{"compound": "gas-phase reaction HfCpCl3 + SiH3NHSiH3 → Hf(N(SiH3)2)CpCl2 + HCl", "system": "second reactant: a molecular model of an imide bridge; surface modeled: silicon nitride", "method": "ωB97M-V//ωB97X-D3(BJ)", "remark": "not checked against measurements", "enthalpy of the singlet transition state relative to the separated reactants at 298 K [kJ mol⁻¹]": 67.8}